At the DFT-PBEsol level, a neutral tin interstitial in Ag2CdSnS2Se2 (C2) (32-atom supercell, referenced to the pure elements) shows a ΔE_f of 0.96 eV.
According to MACE-MPA-0 (machine-learned potential), a neutral rubidium-on-potassium antisite defect in RbK2IrH6 (Fm-3m) (30-atom supercell, referenced to the pure elements) has a ΔE_f of 0.04 eV.
At the rVV10 level, the neutral platinum vacancy (site 2 of 3) in SnPt3Se8 (P2/m) (24-atom supercell, referenced to the pure elements) (remark: doubtful: the cell, or its vacuum, may be too small for this result) shows a ΔE_f of 3.15 eV.
According to DFT-PBEsol, a neutral indium-on-arsenic antisite defect (site 2 of 4) in ordered In0.25Ga0.75As (P3m1) (32-atom supercell, referenced to the pure elements) (remark: doubtful) has a ΔE_f of 1.69 eV.
According to DFT-HSE06, the neutral hafnium vacancy in HfNi2Si2 (P4/nmm) (40-atom supercell, referenced to the pure elements) (remark: doubtful: it includes the strain energy of another functional's geometry) has a ΔE_f of 4.40 eV.
According to optB88-vdW, a neutral Nb vacancy in NbV5Mo2 (I4/mmm) (32-atom cell, from the pure elements) (remark: doubtful: it includes the strain energy of another functional's geometry) has a ΔE_f of 2.44 eV.
According to DFT-PBEsol, the neutral aluminum vacancy in TiGaAl (I4_1/amd) (24-atom supercell, referenced to the pure elements) has a ΔE_f of 2.13 eV.
According to DFT-HSE06, the neutral rhodium vacancy (12-fold site) in YRh3P (I4mm) (25-atom supercell, referenced to the pure elements) (remark: doubtful: it includes the strain energy of another functional's geometry) has a ΔE_f of 2.14 eV.
According to r2SCAN+rVV10, the neutral ruthenium vacancy (next to 2 Al and 6 Ti) in Ti2Ru3RhAl2 (Pmm2) (32-atom supercell, referenced to the pure elements) has a ΔE_f of 2.92 eV.
According to rVV10, the neutral sulfur vacancy in HfTaSSe3 (P3m1) (24-atom supercell, referenced to the pure elements) has a ΔE_f of 2.91 eV.
At the DFT-PBEsol level, the neutral nickel vacancy (site 1 of 2) in CoNi3Si8 (Fmmm) (24-atom supercell, referenced to the pure elements) shows a ΔE_f of 2.75 eV.
At the DFT-PBEsol level, a neutral phosphorus interstitial in Ga3P2As (C2/m) (36-atom supercell, referenced to the pure elements) shows a ΔE_f of 2.54 eV.
According to r2SCAN+rVV10, the neutral strontium vacancy (9-fold site) in Sr3Mn2O7 (I4/mmm) (48-atom supercell, referenced to the pure elements) (remark: not the ground state; doubtful: it includes the strain energy of another functional's geometry) has a ΔE_f of 9.11 eV.
According to DFT-PBEsol, the neutral arsenic vacancy (5-fold site) in La2Ir4GaAs3 (P-4m2) (30-atom supercell, referenced to the pure elements) has a ΔE_f of 3.23 eV.
According to DFT-HSE06, a neutral P vacancy in NbRhP (Pnma) (24-atom cell, from the pure elements) (remark: doubtful: it includes the strain energy of another functional's geometry) has a ΔE_f of 3.36 eV.
At the PBEsol+D3 level, a neutral Cl-on-Br antisite in Li4Cl3Br (Pm-3m) (32-atom cell, from the pure elements) shows a ΔE_f of -0.51 eV.
According to DFT-HSE06, a neutral V vacancy in V3Mo5 (Im-3m) (32-atom cell, Mo-rich) (remark: doubtful: it includes the strain energy of another functional's geometry) has a ΔE_f of 4.15 eV.
At the DFT (LDA) level, the neutral selenium vacancy (4-fold site) in a sheet of AgBSe2 (32-atom supercell, referenced to the pure elements) (remark: doubtful: it includes the strain energy of another functional's geometry) shows a ΔE_f of 2.09 eV.
According to DFT-r2SCAN, the neutral tin vacancy (site 1 of 2) in La9Co2Sn3 (P-3m1) (28-atom supercell, referenced to the pure elements) has a ΔE_f of 3.91 eV.
According to SevenNet-0 (machine-learned potential), a neutral indium interstitial in La9In3C2 (P-3m1) (28-atom supercell, referenced to the pure elements) has a ΔE_f of 0.52 eV.
At the SCAN level, the neutral tellurium vacancy (site 1 of 3) in ordered CdSe0.375Te0.625 (Cm) (32-atom supercell, referenced to the pure elements) (remark: doubtful: it includes the strain energy of another functional's geometry) shows a ΔE_f of 2.53 eV.
According to GAM, a neutral Ca-on-Sr antisite in SrCaSi (P31m) (27-atom cell, from the pure elements) (remark: doubtful: it includes the strain energy of another functional's geometry) has a ΔE_f of -0.08 eV.
According to DFT-PBEsol, the neutral phosphorus vacancy (site 4 of 4) in Cu4GaP10 (R3m) (30-atom supercell, referenced to the pure elements) has a ΔE_f of 1.38 eV.
At the DFT-PBEsol level, a neutral scandium-on-iridium antisite defect in Sc2IrCu (P4/mmm) (32-atom supercell, referenced to the pure elements) shows a ΔE_f of 3.06 eV.
At the r2SCAN+SOC level, the neutral yttrium vacancy (site 1 of 2) in YAgAl (P-6m2) (36-atom supercell, referenced to the pure elements) (remark: doubtful: it includes the strain energy of another functional's geometry) shows a ΔE_f of 3.05 eV.
According to TPSS, the neutral nickel vacancy (next to 3 Ge, 5 Ni, 3 Ru and 3 Si) in Ru2Ni5Ge2Si2 (P3m1) (33-atom supercell, referenced to the pure elements) (remark: doubtful: it includes the strain energy of another functional's geometry) has a ΔE_f of 1.49 eV.
At the SG4 level, a neutral N interstitial in KBaTa2O6 (Fm-3m) (30-atom cell, from the pure elements) (remark: doubtful: it includes the strain energy of another functional's geometry) shows a ΔE_f of 3.01 eV.
At the DFT-r2SCAN level, the neutral indium vacancy in CaInO2Cl (C2/m) (30-atom supercell, referenced to the pure elements) shows a ΔE_f of 8.89 eV.
According to DFT-HSE06, the neutral zirconium vacancy in Zr2Ru3PdSi3 (Amm2) (36-atom supercell, referenced to the pure elements) (remark: doubtful: it includes the strain energy of another functional's geometry) has a ΔE_f of 3.68 eV.
According to DFT-r2SCAN, a neutral aluminum-on-titanium antisite defect in TiMo5Al2 (P-4m2) (32-atom supercell, referenced to the pure elements) has a ΔE_f of 1.02 eV.
According to DFT-HSE06, a neutral In vacancy (site 1 of 2) in In4GaAlN6 (P3) (36-atom cell, from the pure elements) (remark: doubtful: it includes the strain energy of another functional's geometry) has a ΔE_f of 6.43 eV.
According to PET-MAD-S 1.6 (machine-learned potential), a neutral Al vacancy in MgZr3Pt2PdAl2 (Cm) (27-atom cell, from the pure elements) has a ΔE_f of 2.37 eV.